At the HSE06 level, Y2SSe2 [C2/m] shows a calculated band gap of 2.23 eV.